Computed values

With DFT (r2SCAN), we obtain for ScPd2Sb (Pmmn) a mean interband ε2 from 800 to 2500 nm of 27.
Calculations on CeFe3(BO3)4 (R32) with r²SCAN+U yield a gap slope with pressure of -14.1 meV/GPa, a theoretical gap slope with log volume of 2.34 eV, a theoretical least direct gap slope with log volume of 2.31 eV, a log moment slope with log volume of 0.05 and a hydrostatic bulk modulus of 167 GPa.